Calculated properties

clean (100)-oriented TiN surface, surface N atom (bonded to 5 Ti, and to Si of the adsorbate; level with the adsorbate-free surface's top heavy atom) beside the adsorbed product of the step SiH3* → SiH2* + H* (earlier: SiH3(NiPr2) dissociates at its bond to NiPr2), surface concentration Γ = 0.86 nm⁻² by RPBE ΔSCF on r2SCAN+rVV10 geometries (remark: its lab check passed, but had no case like this; the product may have lower forms) => N 1s binding energy (referenced to the Fermi level, calibrated to one measured line) 397.48 eV, N 1s binding energy shift relative to the substrate peak 0.26 eV
SiO₂(101) (α-cristobalite, single SiOH: 4.9 nm⁻²), O atom (in C4H10GaO3; bonded to O and C) of the adsorbed product of the step O-GaEt2* + O3 → O-GaEt(OOOEt)* (earlier: GaEt3 binds at O-H and loses Et as C2H6), surface concentration Γ = 0.61 nm⁻² by r2SCAN ΔSCF on r2SCAN+rVV10 geometries (remark: its lab check passed, but had no case like this; the product may have lower forms) => O 1s core ionization energy (relative to the vacuum level of the surface with no adsorbate, calibrated using one experimental peak) 538.69 eV, O 1s binding energy shift relative to the substrate peak 0.72 eV, ΔBE_initial(O 1s) vs. substrate peak 1.15 eV, final-state contribution to the O 1s core-level shift relative to the substrate peak -0.43 eV
Ga-for-W substitution in amorphous W₅₀Si₂₀N₃₀, arithmetic mean over sites by PBEsol on r2SCAN geometries (remark: not checked against measurements; a learned potential made the glass; some hops differ from the host atom's; only 2 sites gave a value; sites were chosen for an easy hop of the host's atom) => E_bind to an adjacent W vacancy (> 0 for attraction) 0.34 eV, activation energy of the vacancy hop relative to that of W itself (difference in barriers minus vacancy binding) -1.74 eV
hydroxylated (1̄11) face of monoclinic-phase HfO₂ with singly coordinated OH at 2.3 nm⁻² and bridging OH at 2.3 nm⁻², band of the antisymmetric stretch of H bonded to Hf and Si (the lower in wavenumber of 2 such; one mode per cell) at the reacting site after the step O-H* + SiH3(NSi2H6) → O-SiH3* + disilazane, simulation cell of 1.3 nm² by PBEsol (remark: such values missed their lab check in r2SCAN+rVV10; the product may have lower forms) => harmonic vibrational wavenumber ν̃ 1434 cm^-1
gaseous PMe2(OiPr), name: isopropoxydimethylphosphine by binary-encounter-Bethe (BEB) theory on Hartree-Fock orbitals with an ωB97M-V threshold (remark: not checked against measurements) => 70 eV total electron ionisation (EI) cross-section 18.4 Å², 100 eV total electron ionisation (EI) cross-section 18.0 Å², 200 eV total electron ionisation (EI) cross-section 14.3 Å², 500 eV total electron ionisation (EI) cross-section 8.36 Å², 1000 eV total electron ionisation (EI) cross-section 5.07 Å²
Zn4SeS3 [P-43m], Re on Zn's site, an ordered alloy by r2SCAN with HSE06 band edges (remark: a charge may not be stable) => most positive stable charge 3 e
wurtzite GaN with Ca on 16.7% of the cation sites and Zr on 16.7% of the cation sites, (0001) film at +2% biaxial strain, one quasi-random Ga32Ca8Zr8N48 cell, uniform polarization reversal through the layered hexagonal structure by PBEsol (remark: the same calculation in r2SCAN+rVV10 missed its lab check; real films switch at far lower fields) => forward-switching intrinsic Ec, from the steepest gradient of the energy–polarization path 19.5 MV/cm, intrinsic Ec from the steepest slope of the path (backward) 19.6 MV/cm
a-In–Ga–Zn–O with cation ratio In:Ga:Zn = 4:1:1, In atom (bonded to 6 O; 3.21 Å from the defect) at interstitial H (charge -1; as a hydroxyl; nearest metals In at 2.6 Å, In at 2.7 Å, In at 2.8 Å, Zn at 3.2 Å and In at 3.2 Å) by HSE06 on r2SCAN geometries (remark: such values missed their lab check, which had only other elements; a learned potential made the glass; it may ionize in a larger cell; metals trap two of the electrons, and in HSE06 such forms are almost never as stable as charge +1) => C_Q(¹¹⁵In) 151 MHz
Ir [Fm-3m], Al-F pair (Al on Ir's site and F off-centre on a vacant Ir site), 108-site supercell by r2SCAN => d(Al–F) in the lowest-energy structure found 1.81 Å
single S adatom on the Ta(100) surface by r2SCAN+rVV10 => nearest-neighbour distance to Ta at the saddle point for the most facile hop 2.41 Å, zTS − z_top(clean) for the lowest-barrier hop 2.01 Å, Bader charge at the transition state for the most favourable hop -1.07 e, abs(ms) of the adatom from Hirshfeld partitioning, saddle point of the lowest-barrier hop 0.00 μ_B
W [Im3̄m, #229], ordered alloy with magnesium at a site fraction x = 1/16 on the tungsten sublattice, W₁₅Mg (Pm-3m), neutral cell, [100] uniaxial tension with lateral and shear stresses relaxed by r2SCAN => lateral strain normal to both the tensile axis and [010] at 1% elongation -0.3 %, lateral strain normal to both the tensile axis and [010] at 2.5% elongation -0.7 %, lateral strain normal to both the tensile axis and [010] at 5% elongation -1.4 %, lateral strain normal to both the tensile axis and [010] at 7.5% elongation -2.1 %, lateral strain normal to both the tensile axis and [010] at 10% elongation -2.9 %, lateral strain normal to both the tensile axis and [010] at 12.5% elongation -3.7 %
reaction Rh(acac)(cod)* + H* → Rh(cod)* + Hacac* on Rh(211), Hacac: acetylacetone (enol), acac: acetylacetonate, cod: 1,5-cyclooctadiene by r2SCAN+rVV10//rev-vdW-DF2 (remark: this method puts whole depositions too far uphill; the slab's lower magnetic state isn't used) => ΔE_rxn (species adsorbed separately) -0.36 eV
Ga-doped Σ17(410)[001] symmetric tilt grain boundary in fcc Cu, 0.79 nm² per solute atom by r2SCAN (remark: not checked against measurements) => surface binding energy of the solute relative to a substitutional site in bulk Cu, negative for binding, at the most stable site on either fracture surface -0.49 eV
NO/Si(100)-(2×1) with NH₂ and H on opposite ends of each dimer and every NH₂ on the same side of the row, molecular adsorbate, areal density 0.85 nm⁻² by rev-vdW-DF2//r2SCAN+rVV10 (remark: not checked against measurements; at best metastable, as a reacted form is lower in r2SCAN+rVV10) => adsorption energy, defined as E(adsorbate/surface) − E(surface) − E(free adsorbate) -0.24 eV
cyclo[CCCHCHCH]* → CHCHCHCC* on Al-terminated Ni₂Al₃(101̄1) by rev-vdW-DF2 => r‡(C–C), breaking bond 2.36 Å, magnitude of the TS imaginary frequency with the slab atoms held fixed 347 cm^-1, net atomic Bader charges summed over the adsorbate in the transition state -2.76 e, change in forward activation energy on including zero-point energy -0.11 eV
a 5-atom Nb cluster on bare MgO(100), unreacted with the surface by PBEsol (remark: the same calculation in r2SCAN+rVV10 missed its lab check; the flat form isn't level) => total energy difference, heaped or upright configuration minus flat-lying configuration -1.07 eV